{"formula": "bare Pt(111) surface", "case": "ordered monolayer of the phosphonic acid C11H26NO3P (R-PO(OH)2 → RPO3H* + ½ H2, R = 11-aminoundecyl), coverage 5 molecules nm⁻², 1 per surface cell", "xc": "optB88-vdW on rev-vdW-DF2 geometries", "remark": "not checked against measurements; includes a rearrangement of the surface", "energy of reaction per attached molecule starting from the unfunctionalised substrate and the gas (negative if downhill) [eV]": -2.28}
{"formula": "bare tetragonal SrTiO3(001), TiO2-ended", "case": "ordered monolayer of the amine C6H7N (R-NH2 → RNH2*, R = phenyl), coverage 4.95 molecules nm⁻², 3 per surface cell", "xc": "rev-vdW-DF2", "remark": "not checked against measurements; not every molecule is bonded to the surface", "energy of reaction per attached molecule starting from the unfunctionalised substrate and the gas (negative if downhill) [eV]": -1.13, "energy change per unit area on reaction of the gas with the uncoated surface (negative if energy is released) [eV/nm²]": -5.6}
{"formula": "bare AlN(10-10)", "case": "ordered monolayer of the phosphonic acid C11H26NO3P (R-PO(OH)2 → RPO3H* + H*, R = 11-aminoundecyl, H* on a surface anion), 3.24 molecules per nm², 1 per cell", "xc": "BEEF-vdW on rev-vdW-DF2 geometries", "remark": "not checked against measurements; protons moved, so the layer isn't quite the equation's product", "energy of reaction per attached molecule starting from the unfunctionalised substrate and the gas (negative if downhill) [eV]": -6.93}
{"formula": "bare Ru(0001) surface", "case": "ordered monolayer of the carboxylic acid C8H8O2 (R-COOH → RCOO* + ½ H2, R = benzyl), coverage 3.17 molecules nm⁻², 1 per surface cell", "xc": "BEEF-vdW on rev-vdW-DF2 geometries", "remark": "not checked against measurements", "energy of reaction per attached molecule starting from the unfunctionalised substrate and the gas (negative if downhill) [eV]": -1.30, "work function of the bare surface [eV]": 5.23}
{"formula": "uncoated MgO(100) substrate", "case": "ordered monolayer of the sulfonic acid C8H18O3S (R-SO3H → RSO3* + H*, R = octyl, H* on a surface anion), coverage 4.55 molecules nm⁻², 2 per surface cell", "xc": "rev-vdW-DF2", "remark": "not checked against measurements", "energy of reaction per attached molecule starting from the unfunctionalised substrate and the gas (negative if downhill) [eV]": -2.53, "energy change per unit area on reaction of the gas with the uncoated surface (negative if energy is released) [eV/nm²]": -11.5}
{"formula": "bare rutile SnO2(110)", "case": "ordered monolayer of the carboxylic acid C13H23F3O2 (R-COOH → RCOO* + H*, R = 12,12,12-trifluorododecyl, H* on a surface anion), 2.33 molecules per nm², 1 per cell", "xc": "BEEF-vdW on rev-vdW-DF2 geometries", "remark": "not checked against measurements; sensitive to the slab's thickness", "energy of reaction per attached molecule starting from the unfunctionalised substrate and the gas (negative if downhill) [eV]": -3.07}
{"formula": "uncoated RuO2(110) substrate", "case": "ordered monolayer of the alcohol C4H10O (R-OH → RO* + H*, R = butyl, H* on a surface anion), coverage 2.55 molecules nm⁻², 1 per surface cell", "xc": "optB88-vdW on rev-vdW-DF2 geometries", "remark": "not checked against measurements; r2SCAN+rVV10's magnetism here may be an artefact; without spin, though the layer may be magnetic", "energy of reaction per attached molecule starting from the unfunctionalised substrate and the gas (negative if downhill) [eV]": -2.40}
{"formula": "bare Mo(110) surface", "case": "ordered monolayer of the phosphonic acid C7H9O3P (R-PO(OH)2 → RPO3H* + ½ H2, R = benzyl), coverage 4.09 molecules nm⁻², 2 per surface cell", "xc": "rev-vdW-DF2", "remark": "not checked against measurements", "energy of reaction per attached molecule starting from the unfunctionalised substrate and the gas (negative if downhill) [eV]": -3.19, "energy change per unit area on reaction of the gas with the uncoated surface (negative if energy is released) [eV/nm²]": -13.0, "work function of the bare surface [eV]": 4.84}
{"formula": "bare Ir(111) surface", "case": "ordered monolayer of the phosphonic acid C2H7O3P (R-PO(OH)2 → RPO3H* + ½ H2, R = ethyl), coverage 3.93 molecules nm⁻², 1 per surface cell", "xc": "BEEF-vdW on rev-vdW-DF2 geometries", "remark": "not checked against measurements; a thicker slab probably binds a little more strongly", "energy of reaction per attached molecule starting from the unfunctionalised substrate and the gas (negative if downhill) [eV]": -0.90}
{"formula": "4H-SiC(0001) surface with 1 ML OH (one per outermost Si atom)", "case": "ordered monolayer of the aminosilane C10H17NSi (O-H* + R-SiMe2(NMe2) → O-SiMe2R* + HNMe2, R = phenyl), coverage 2.44 molecules nm⁻², 1 per surface cell", "xc": "BEEF-vdW on rev-vdW-DF2 geometries", "remark": "not checked against measurements; on the hexagonally stacked one of this polytype's two terraces", "energy of reaction per attached molecule starting from the unfunctionalised substrate and the gas (negative if downhill) [eV]": 0.32}
{"formula": "bare RuAl(110)", "case": "ordered monolayer of the phosphonic acid C12H24F3O3P (R-PO(OH)2 → RPO3H* + ½ H2, R = 12,12,12-trifluorododecyl), 3.19 molecules per nm², 2 per cell", "xc": "optB88-vdW on rev-vdW-DF2 geometries", "remark": "not checked against measurements; r2SCAN+rVV10's magnetism here may be an artefact", "energy of reaction per attached molecule starting from the unfunctionalised substrate and the gas (negative if downhill) [eV]": -3.51}
{"formula": "clean rutile TiO2(110)", "case": "ordered monolayer of the amine C4H11N (R-NH2 → RNH2*, R = butyl), coverage 3.49 molecules nm⁻², 2 per surface cell", "xc": "r2SCAN+rVV10 on rev-vdW-DF2 geometries", "remark": "not checked against measurements; sensitive to the slab's thickness", "energy of reaction per attached molecule starting from the unfunctionalised substrate and the gas (negative if downhill) [eV]": -1.62}
{"formula": "bare Ag(111)", "case": "ordered monolayer of the carboxylic acid C3H6O2 (R-COOH → RCOO* + ½ H2, R = ethyl), 3.97 molecules per nm², 2 per cell", "xc": "r2SCAN+rVV10 on rev-vdW-DF2 geometries", "remark": "not checked against measurements", "energy of reaction per attached molecule starting from the unfunctionalised substrate and the gas (negative if downhill) [eV]": -0.61, "work function of the bare surface [eV]": 4.55}
{"formula": "bare CoSi2(111), ending in a Si-Co-Si trilayer", "case": "ordered monolayer of the amine C4H11N (R-NH2 → RNH2*, R = butyl), coverage 5.47 molecules nm⁻², 2 per surface cell", "xc": "r2SCAN+rVV10 on rev-vdW-DF2 geometries", "remark": "not checked against measurements; not every molecule is bonded to the surface", "energy of reaction per attached molecule starting from the unfunctionalised substrate and the gas (negative if downhill) [eV]": -0.97}
{"formula": "uncoated TiN(100) substrate", "case": "ordered monolayer of the phosphonic acid C11H25O4P (R-PO(OH)2 → RPO3H* + ½ H2, R = 11-hydroxyundecyl), coverage 4.48 molecules nm⁻², 2 per surface cell", "xc": "BEEF-vdW on rev-vdW-DF2 geometries", "remark": "not checked against measurements", "energy of reaction per attached molecule starting from the unfunctionalised substrate and the gas (negative if downhill) [eV]": -3.37, "work function of the bare surface [eV]": 3.14}
{"formula": "hydroxylated (-111) surface of monoclinic ZrO2, with 4.5 bridging OH per square nanometre", "case": "ordered monolayer of the silanetriol C8H20O3Si (O-H* + R-Si(OH)3 → O-Si(OH)2R* + H2O, R = octyl), coverage 4.51 molecules nm⁻², 2 per surface cell", "xc": "r2SCAN+rVV10 on rev-vdW-DF2 geometries", "remark": "not checked against measurements; the silanes aren't cross-linked; includes a rearrangement of the surface", "energy of reaction per attached molecule starting from the unfunctionalised substrate and the gas (negative if downhill) [eV]": -1.68}
{"formula": "bare Cu(110) surface", "case": "ordered monolayer of the carboxylic acid C7H6O2 (R-COOH → RCOO* + ½ H2, R = phenyl), coverage 4.46 molecules nm⁻², 2 per surface cell", "xc": "BEEF-vdW on rev-vdW-DF2 geometries", "remark": "not checked against measurements; a thicker slab binds a little more weakly", "energy of reaction per attached molecule starting from the unfunctionalised substrate and the gas (negative if downhill) [eV]": -1.16}
{"formula": "bare Al(111) surface", "case": "ordered monolayer of the carboxylic acid C12H24O3 (R-COOH → RCOO* + ½ H2, R = 11-hydroxyundecyl), coverage 4.15 molecules nm⁻², 2 per surface cell", "xc": "rev-vdW-DF2", "remark": "not checked against measurements; a thicker slab binds a little more weakly", "energy of reaction per attached molecule starting from the unfunctionalised substrate and the gas (negative if downhill) [eV]": -2.69, "energy change per unit area on reaction of the gas with the uncoated surface (negative if energy is released) [eV/nm²]": -11.2}
{"formula": "bare Ga2O3(010) in its β phase", "case": "ordered monolayer of C6H6O (R-OH → RO* + H*, R = phenyl, H* on a surface anion), coverage 4.37 molecules nm⁻², 3 per surface cell", "xc": "r2SCAN+rVV10 on rev-vdW-DF2 geometries", "remark": "not checked against measurements; the uncoated surface has a lower, rebuilt form", "energy of reaction per attached molecule starting from the unfunctionalised substrate and the gas (negative if downhill) [eV]": -2.32}
{"formula": "bare wurtzite ZnO(10-10)", "case": "ordered monolayer of the amine C8H19N (R-NH2 → RNH2*, R = octyl), coverage 3.98 molecules nm⁻², 2 per surface cell", "xc": "r2SCAN+rVV10 on rev-vdW-DF2 geometries", "remark": "not checked against measurements", "energy of reaction per attached molecule starting from the unfunctionalised substrate and the gas (negative if downhill) [eV]": -2.07}
{"formula": "uncoated GaN(10-10) substrate", "case": "ordered monolayer of the phosphonic acid C6H2F5O3P (R-PO(OH)2 → RPO3H* + H*, R = pentafluorophenyl, H* on a surface anion), coverage 4.06 molecules nm⁻², 2 per surface cell", "xc": "BEEF-vdW on rev-vdW-DF2 geometries", "remark": "not checked against measurements; protons moved, so the layer isn't quite the equation's product", "energy of reaction per attached molecule starting from the unfunctionalised substrate and the gas (negative if downhill) [eV]": -4.07}
{"formula": "bare Pd(111)", "case": "ordered monolayer of the amine C18H39N (R-NH2 → RNH2*, R = octadecyl), 3.81 molecules per nm², 1 per cell", "xc": "r2SCAN+rVV10 on rev-vdW-DF2 geometries", "remark": "not checked against measurements; r2SCAN+rVV10's magnetism here may be an artefact", "energy of reaction per attached molecule starting from the unfunctionalised substrate and the gas (negative if downhill) [eV]": -2.63, "work function of the bare surface [eV]": 5.35}